Computed values

When wurtzite CdTe (P63mc) (-0.5% uniaxial strain along [0001]) is calculated with GGA-PBEsol, the min. optical phonon freq. at Γ (imag. as negative) is 26.21 cm^-1.